First-principles data

Within HSE06, Cr4SeS7 in Cm (remark: doubtful: it includes the strain energy of another functional's geometry) is found to have a mixing energy relative to CrS2 and CrSe2 in the P63/mmc structure of 1.906 meV/atom.